DFT results

| Crystal | Space group | System | Theory | Remark | Result |
|---|---|---|---|---|---|
| Mg3NiPd2 | P4/mmm | - | MACE-MPA-0 (machine-learned potential) | - | cell volume per atom 15.4 Å³/atom |
| ZrIrAuIn | F-43m | - | optB86b-vdW | - | lowest optical-branch frequency at the BZ center (negative for an imaginary mode) 56.37 cm-1 |
| KZrO3 | No. 12 | - | DFT (r2SCAN) | - | cell volume per atom 14.5 Å³/atom |
| Sb4O7 | No. 2 | - | DFT (r2SCAN) | - | formation energy per atom -1.41 eV/atom |
| SeOF2 | No. 1 | - | rVV10 | doubtful | lattice parameter along the a axis 3.761 Å |
| Hf2Ru3Sn | No. 164 | - | HISS+SOC | - | calculated bandgap energy 1.37 eV |
| wurtzite SiGe | No. 186 | [11-20]–[0001] shear strain: +3.6% | DFT (PBEsol) | - | lowest optical-branch frequency at the BZ center (negative for an imaginary mode) 65.82 cm-1 |
| Pd3PtAg2S6 | No. 164 | at 8 GPa | PET-OMat-S (machine-learned potential) | without LO-TO splitting | top zone-centre optical mode 358 cm-1 |
| Ga4AlPAs4 | No. 160 | (0001)-plane biaxial strain: -0.75% | PET-OMat-S+D3(BJ) (machine-learned potential) | - | lowest optical-branch frequency at the BZ center (negative for an imaginary mode) 41.93 cm-1 |
| BAl2N3 | Cc | +2% biaxial strain in the (100) plane | DFT (PBEsol) | - | static ε_r 10.0 |
| Cs2TaSCl5 | No. 107 | - | N12 | - | effective mass of electrons 2.22 mₑ |
| WCuNi2 | No. 119 | - | hybrid DFT (HSE06) | - | cell volume per atom 11.9 Å³/atom |
| Ti2Si | No. 71 | fixed Ti2Ga cell | DFT (PBEsol) | - | electronic density of states near the Fermi level (within about 0.2 eV) 0.782 states/eV per atom; average band velocity magnitude at E_F 3.178 10⁵ m/s; directionally averaged bare plasma frequency 4.116 eV; (ρλ)_avg over directions 11.49 10⁻¹⁶ Ω m² |
| YZrAl4 | No. 216 | - | AM05 | - | electronic density of states near the Fermi level (within about 0.2 eV) 0.367 states/eV per atom |
| KNaCdSe2 | No. 119 | - | PET-OMAD-S (machine-learned potential) | - | cell volume per atom 27.5 Å³/atom |
| Ba2AgCuP2 | No. 187 | - | r²SCAN+rVV10 | - | electronic density of states near the Fermi level (within about 0.2 eV) 0.054 states/eV per atom |